First-principles data

crystal; symmetry; case; method; remark; result
BiAsSe3; P2_1/m; holes; r2SCAN + SOC; The undoped crystal's own electrons and holes change the coefficient by 10 μV/K or more up to 10¹⁹ per cm³ at 600 K and up to 10²⁰ at 900 K, and the second set's often at heavier doping and lower temperature too. Those values hang on the gap, and on giving electrons and holes the same relaxation time. r2SCAN usually makes a gap too narrow. HSE06 gives these bands a gap of 0.67 eV; "highest power factor normalised by the relaxation time at room temperature 9.9 ×10¹⁰ W/(m K² s); highest power factor normalised by the relaxation time at 600 K 24 ×10¹⁰ W/(m K² s); highest power factor normalised by the relaxation time at 900 K 35 ×10¹⁰ W/(m K² s)"
Cu3NbSe3S; R3m; holes; HSE06 + SOC; -; maximum power factor divided by relaxation time at room temperature with a Seebeck coefficient magnitude of at least 100 μV/K 11 ×10¹⁰ W/(m K² s)
KNaS; Pnma; electrons; r2SCAN + SOC; -; "highest power factor normalised by the relaxation time at room temperature 2.3 ×10¹⁰ W/(m K² s); highest power factor normalised by the relaxation time at 600 K 6.3 ×10¹⁰ W/(m K² s); highest power factor normalised by the relaxation time at 900 K 11 ×10¹⁰ W/(m K² s)"
strontium hafnium oxide; Cmcm; electrons; HSE06 + SOC; -; "highest power factor normalised by the relaxation time at room temperature 6.3 ×10¹⁰ W/(m K² s); highest power factor normalised by the relaxation time at 600 K 24 ×10¹⁰ W/(m K² s); highest power factor normalised by the relaxation time at 900 K 48 ×10¹⁰ W/(m K² s)"
Cu2HgSiTe3S; Cm; holes; r2SCAN + SOC; The undoped crystal's own electrons and holes change the coefficient by 10 μV/K or more up to 10¹⁸ per cm³ at 300 K, up to 10¹⁹ at 600 K and up to 10²⁰ at 900 K, and the second set's often at heavier doping and lower temperature too. Those values, of which some even have their sign reversed, hang on the gap, and on giving electrons and holes the same relaxation time. r2SCAN usually makes a gap too narrow. HSE06 gives these bands a gap of 0.70 eV; "highest power factor normalised by the relaxation time at room temperature 7.8 ×10¹⁰ W/(m K² s); highest power factor normalised by the relaxation time at 600 K 28 ×10¹⁰ W/(m K² s); highest power factor normalised by the relaxation time at 900 K 49 ×10¹⁰ W/(m K² s)"
La2YSbO7; Imma; electrons; HSE06 + SOC; -; "highest power factor normalised by the relaxation time at room temperature 2.9 ×10¹⁰ W/(m K² s); highest power factor normalised by the relaxation time at 600 K 7.8 ×10¹⁰ W/(m K² s); highest power factor normalised by the relaxation time at 900 K 14 ×10¹⁰ W/(m K² s)"
orthorhombic barium metasilicate; -; holes; HSE06 + SOC; The holes are so heavy that they may hop rather than move in bands, which the calculation assumes; "highest power factor normalised by the relaxation time at room temperature 12 ×10¹⁰ W/(m K² s); highest power factor normalised by the relaxation time at 600 K 17 ×10¹⁰ W/(m K² s); highest power factor normalised by the relaxation time at 900 K 17 ×10¹⁰ W/(m K² s)"
tetragonal SiS2; I-42d; electrons; HSE06 + SOC; -; "maximum power factor divided by relaxation time at room temperature with a Seebeck coefficient magnitude of at least 100 μV/K 7.3 ×10¹⁰ W/(m K² s); maximum power factor divided by relaxation time at 600 K with a Seebeck coefficient magnitude of at least 100 μV/K 34 ×10¹⁰ W/(m K² s)"